Calculated properties

1. amorphous Ga2O3, O atom (bonded to 4 Ga; 3.53 Å from the defect) at an O vacancy holding one H (charge +1; as H on metal; the missing O was bonded to 3 Ga; nearest metals Ga at 1.9 Å, Ga at 2.1 Å, Ga at 2.1 Å, Ga at 3.0 Å and Ga at 3.2 Å): r2SCAN meta-GGA (remark: not checked against measurements; a learned potential made the glass; without the cell's charged background, about 0.2 eV higher per unit of positive charge; with the core hole its sign may differ) initial-state chemical shift of the O 1s binding energy from its mean in the defect-free film 0.29 eV, initial-state O 1s core-level binding energy shift relative to the same atom in the defect-free structure 0.07 eV
2. bare tetragonal SrTiO3(001), SrO-ended, ordered monolayer of the thiol C6H6S (R-SH → RS* + H*, R = phenyl, H* on a surface anion), 2-molecule cell, 2.2 molecules/nm²: rev-vdW-DF2 (remark: this kind of calculation missed its lab check; such changes were mostly too negative) work function shift ΔΦ on coating (vacuum-level step, excluding band bending) 2.30 eV
3. reaction Hf(cyclo[C(CH2)CHCHCHCH])(CH3O)(MeCp)(CH3)* → Hf(CH3O)(MeCp)(CH3)* + cyclo[C(CH2)CHCHCHCH]* on Si-terminated HfSi(210) (axes b < c < a): harmonic transition-state theory on rev-vdW-DF2 (remark: this method missed its lab check on barriers) log10(k_rev/s⁻¹) at 300 °C, per site at unit coverages -0.2
4. Si3Ge in the P-4m2 structure with 0.694% substitution of Si by N (2.5×10²⁰ cm⁻³), ordered alloy, neutral-dopant supercell, site adjacent to 4 Si atoms, cell held at the pristine r2SCAN lattice, mirror-only site symmetry, spin-orbit coupling omitted: TASK on r²SCAN geometries (remark: not checked against measurements; other states lie between the host-like edges) calculated doping-induced band gap change between the host-like band edges 0.017 eV
5. S diffusion along the coincidence interface of Rh(111) with N-terminated WC-type TaN(0001), matched at 16:13 surface cells, rotated by 13.9°, TaN strained by 1.5% and 1.5%: RPBE (remark: the same calculation in r2SCAN missed its lab check; an idealized interface) segregation energy referenced to the solute's lowest-energy site in bulk Rh (negative values favor segregation) -1.44 eV
6. YAG garnet, Fe_i: HSE06 hybrid DFT (remark: a lower state may be missing; this method missed its lab check) lowest thermodynamically stable charge state -1 e
7. clean (111)A surface of InP with 2×2 reconstruction, neutral Zn atom on In's site, in-plane supercell area 1.80 nm²: r²SCAN+rVV10 (remark: a carrier lies partly on the slab's underside) top-layer Zn Bader charge 0.60 e, q_Bader(Zn), third atomic layer 0.66 e, Zn Bader charge (5th atomic layer) 0.69 e
8. NH2- and NH-covered beta-phase Si3N4(0001) (6.0 and 6.0 per nm², respectively), N atom (in C4H12N2Si; bonded to 2 C and Si; N-C 1.38 to 1.45 Å, N-Si 1.75 Å) of the adsorbed product of the step N-SiH(NMe2)2* + H → N-SiH(NMe2)(NMeCH2)* + H2 (earlier: SiH(NMe2)3 binds at N-H and loses NMe2 as HNMe2), at a coverage of 0.67/nm²: PBEsol ΔSCF on r²SCAN+rVV10 geometries (remark: not checked against measurements; the product may have lower forms) N 1s BE shift relative to N coordinated to 2 C and one Si in tris(dimethylamino)silane (TDMAS) vapor -0.69 eV
9. amorphous In-Ga-Zn oxide (In:Ga:Zn = 1:1:2), O atom (bonded to 1 In and 2 Ga; 2.80 Å from the defect) at an O vacancy (charge 0; the missing O was bonded to 1 Ga and 3 Zn; nearest metals Ga at 1.4 Å, Zn at 1.7 Å, Zn at 1.7 Å, Zn at 2.3 Å and Zn at 3.3 Å): HSE06 on r²SCAN geometries (remark: such values missed their lab check; a learned potential made the glass) ¹⁷O C_Q 6.03 MHz
10. theta-aluminum oxide [C2/m, no. 12], Hf_Al–Si_Al pair, charge -1, spin 1/2, on the Al site with 4 O at a mean 1.77 Å and the Al site with 6 O at a mean 1.93 Å, about Cs symmetry, nucleus: Si with 4 O at 1.68 to 2.11 Å, part of the defect, 2.63 Å from the atom with the most spin: DD-PBE0 on HSE06 geometries atomic spin population (Voronoi partitioning) 0.009 electrons
11. H_i in a-In-Si-O (In:Si = 14:1), 152-atom cell, configuration 5: DD-PBE0 + transition-state theory with r²SCAN prefactors (remark: a learned potential made the glass; the activation energy is too high, to judge by measurements on In-Ga-Zn oxides) activation energy for defect diffusion (charge +1, 100–400 °C) 1.31 eV, lg(D0 / cm² s⁻¹), charge state +1, Arrhenius fit over 100–400 °C -1.7
12. a-InGaZnO4 with 6.9 surface OH sites per nm², band of the bend of OH bonded to Ga (mixed with the bend of OH bonded to two Zn; one mode per cell) at the reacting site before the step O-SiH3* + H2O → O-SiH2(OH)* + H2 (earlier: SiH3(NiPr2) binds at O-H and loses NiPr2 as HNiPr2), 1.2 nm² per periodic cell: rev-vdW-DF2 (remark: such values missed their lab check in r2SCAN+rVV10; one small patch, and a learned potential made the glass) harmonic normal-mode frequency 824 1/cm
13. gallium nitride, Fe_Ga–In_Ga pair, charge 0, spin 5/2, about Cs symmetry, nucleus: Fe with 4 N at 1.95 to 1.98 Å, part of the defect and with the most spin: DD-PBE0 on HSE06 geometries atomic spin population (Voronoi partitioning) 4.061 electrons
14. gas-phase dissociation Cu(hfac)2⁻ → Cu(hfac)⁻ + hfac, hfac: hexafluoroacetylacetonato: ωB97M-V//ωB97X-D3(BJ) (remark: not checked against measurements) fragmentation energy at 0 K 4.61 eV
15. the reaction SiH2Br2* → SiH2Br* + Br* on Si-terminated Mo5Si3(110): harmonic transition-state theory on r²SCAN+rVV10//rev-vdW-DF2 (remark: the same calculation in rev-vdW-DF2 missed its lab check on barriers; it probably has a faster way to split) decadic logarithm of the forward rate coefficient in s⁻¹ at 200 °C 4.3, decadic logarithm of the forward rate coefficient in s⁻¹ at 300 °C 5.7, decadic logarithm of the forward rate coefficient in s⁻¹ at 400 °C 6.8, log10(k_rev/s⁻¹) at 300 °C, per site at unit coverages -3.2, log₁₀ of the surface reaction probability per collision from the gas phase at 300 °C 0.0
16. (101)-oriented α-cristobalite SiO2 with 4.9 single surface silanol groups per square nanometer, etch step (*NH)SiF(CH3)2 + HF(g) + H2O(g) → *NH2 + H2O(g) + SiF2(CH3)2(g) (HF breaking the last Si-N back bond, with H2O as the proton's relay), A_cell = 1.63 nm²: r²SCAN+rVV10 zero-point vibrational energy (ZPVE) correction to the barrier height from the adsorbed state -0.03 eV, zero-point energy correction to the TS energy with respect to the isolated reactants 0.15 eV, zero-point energy correction to the co-adsorption energy of the two reactant molecules 0.18 eV, zero-point vibrational energy (ZPVE) correction to the reaction energy, with reactants and products at infinite separation 0.07 eV
17. initially unpassivated gold (111) surface with fluorine adsorbed to an areal density of 6.9 atoms/nm², removal of one surface atom as AuF(g), 0.87 nm² slab cell: r²SCAN+rVV10 (remark: not checked against measurements; a rebuilt layer, which a real surface needn't reach; an upper bound) energy required for removal at the least strongly held site found, any ligands being taken from the surface 3.34 eV
18. rutile TiO2 [P42/mnm], Re on Ti's site, charge 0, spin 3/2, about D2h symmetry, nucleus: O with 3 Ti at 1.94 to 1.99 Å, 5.45 Å from the atom with the most spin, mean of 4 alike: r²SCAN on HSE06 geometries (remark: in a test radical the isotropic part was over 25% off the all-electron value) isotropic hyperfine parameter a for ¹⁷O -0.50 MHz, anisotropic ¹⁷O hyperfine coupling constant b (A∥ = a + 2b) -0.04 MHz
19. Hf on Si's site near the interface of orthorhombic Hf0.5Zr0.5O2(100) on amorphous SiO2, 1.0 Å into the amorphous SiO2 from interface 2, at a site bonded to 5 O: HISS (remark: one site in one model; involves a charge at which the stack's own anions bond to each other; the same calculation in HSE06 missed its lab check) U_eff (q = +1) -0.70 eV
20. SiH4 adsorbed on Ir(111) precovered with 7.8 Cl per nm², 1.03 nm² cell: rev-vdW-DF2 (remark: a pose with a barely broken bond is lower; an adsorbed state may be short-lived; only a state on top of the layer, and a chemisorbed one may have been missed; it may split as it lands; the search may have missed a lower arrangement of the layer) q_Bader(ads) 0.01 e, change in work function due to adsorption -0.02 eV, highest adsorbate normal-mode frequency (harmonic approximation) 2178 1/cm
21. the reaction H2O* + I* → HI* + OH* on Al-terminated Ni2Al3(10-11): harmonic transition-state theory on optB88-vdW//rev-vdW-DF2 (remark: the same calculation in rev-vdW-DF2 missed its lab check on barriers; a lower minimum lies just before the saddle) common logarithm of the rate constant of the forward reaction in s⁻¹ per site, at 200 °C and unit coverages 5.9, common logarithm of the rate constant of the forward reaction in s⁻¹ per site, at 300 °C and unit coverages 7.1, common logarithm of the rate constant of the forward reaction in s⁻¹ per site, at 400 °C and unit coverages 7.9
22. 4H-SiC [P63mc], Mg on Si's site next to Si on C's site, on the hexagonal site of Si and the quasi-cubic site of C, net spin 2 μB at charge +2 and 1 μB at charge +1, in a metastable form at charge +2: HSE06 hybrid DFT (remark: it has rearranged away from the named sites; one charge is never the lowest (negative U); from an extrapolated curve; such barriers missed their lab check, and real ones can be far lower) classical electron capture barrier at charge +2 from the configuration coordinate diagram 1.48 eV
23. Se vacancy decorated with Cl near the amorphous HfO2/monolayer WSe2 interface, 1.6 Å from interface 1, on the WSe2 monolayer side: HISS (remark: one site in one model; a metastable level in HSE06; its depth differs with its charge; the same calculation in HSE06 missed its lab check) Et − EV (0/-1, ML WSe2) 0.99 eV
24. cubic Sc2O3 [Ia-3], Ni on Sc's site, on the 8a site with 6 O neighbours at a mean 2.12 Å: DD-RSH-CAM (remark: less sure for a partly filled d or f shell; the carriers may be the host's own; a charge may not be stable; the host's gap may be too wide; this method missed its lab check) (+2/0) transition level above the valence band 1.18 eV, (+2/0) transition level below the conduction band 6.10 eV
25. amorphous In-Ga-Zn oxide (In:Ga:Zn = 1:3:2), O atom (bonded to 3 Ga; 2.24 Å from the defect) at interstitial H (charge -1; as a hydroxyl; nearest metals Zn at 2.7 Å, Ga at 2.7 Å, Ga at 2.9 Å, In at 2.9 Å and Ga at 3.2 Å): r2SCAN meta-GGA (remark: such values missed their lab check; a learned potential made the glass; metals trap two of the electrons, and in HSE06 such forms are almost never as stable as charge +1) ¹⁷O C_Q -4.93 MHz, asymmetry ηQ of the quadrupole coupling tensor 0.62
26. Si(110) surface with each topmost Si atom bonded to one H atom, etch step (*Si)(*SiH)2Si• + HBr(g) → (*Si)(*SiH)2SiBr + H(g) (the dangling bond taking Br from HBr), A_cell = 1.25 nm²: rev-vdW-DF2//r²SCAN+rVV10 (remark: r2SCAN+rVV10 missed its lab check on barriers; a lower path may exist; no saddle was found; semilocal DFT tends to lower or remove radicals' barriers) activation energy Ea with respect to the adsorbed reactant state 0.72 eV
27. bulk ZnSe (F-43m) in which 1.56% of the selenium sites are occupied by nitrogen (impurity density 3.4×10²⁰ cm⁻³), periodic dopants in the neutral charge state, lattice vectors of the r2SCAN-relaxed undoped host, spin-orbit effects omitted: r2SCAN meta-GGA (remark: the same calculation in HSE06 missed its lab check) blue shift of the absorption edge 0.107 eV, hole conductivity effective mass 0.707 m_e, bare free-carrier plasmon energy 0.818 eV
28. non-crystalline In–Ga–Zn oxide with [In]:[Ga]:[Zn] = 2:3:1, O atom (neighbours Ga at 1.83 Å (which has 4 O), Zn at 1.96 Å (4 O), In at 2.13 Å (6 O); 2.18 Å from the defect) at an O vacancy holding one H (charge +1; as H on metal; the missing O was bonded to 1 In, 2 Ga and 1 Zn; nearest metals Ga at 2.0 Å, Zn at 2.1 Å, In at 2.3 Å, Ga at 2.4 Å and Ga at 3.4 Å): r²SCAN ΔSCF (remark: not checked against measurements; a learned potential made the glass; includes a lasting rearrangement of the glass; without the cell's charged background, about 0.2 eV higher per unit of positive charge) EB(O 1s) − ⟨EB(O 1s, defect-free film)⟩ -0.30 eV
29. the gas-phase dissociation Cr(CO)4(PH3) → Cr(CO)3(PH3) + CO: PBE0-D3(BJ)//ωB97X-D3(BJ) (remark: not checked against measurements) bond strength (BDE, 0 K) 1.84 eV
30. grain boundary diffusion of Al along the Σ7 (321)[-111] symmetric tilt boundary in fcc Rh: r2SCAN meta-GGA (remark: this method missed its lab check) Em(Al_Rh–V_Rh) along [-111] 0.98 eV, Em(Al_Rh–V_Rh) along [1-45] 0.98 eV, Em(Al_i) along [-111], interstitial or interstitialcy 1.78 eV, Em(Al_i) along [1-45], interstitial or interstitialcy 2.13 eV
31. structurally distorted (100)-oriented cubic TaN with a bare surface, C atom (bonded to 3 H and N; C-N 1.45 Å) of intact adsorbed Sn(NMe2)4, at a coverage of 0.65/nm²: PBEsol ΔSCF on r²SCAN+rVV10 geometries (remark: its lab check passed, but had no case like this; the thin slab distorts; the surface is metastable, as it has a lower form; the slab is probably too thin, so it may be 0.4 eV off; at best metastable, as a reacted form is lower; the hole is probably overscreened in this small cell; a charge-transfer final state, so the main line may lie higher) C 1s core-level binding energy relative to EF (calibrated against one experimental peak) 286.51 eV
32. CoCp2 adsorbed on hydroxylated bixbyite In2O3(111), with 3.4 bridging OH per nm², molecular adsorption, coverage 0.56 nm⁻²: r²SCAN+rVV10 (remark: the gap nearly closes, so it's sensitive to the cell and method) non-local dispersion part of the adsorption energy -0.54 eV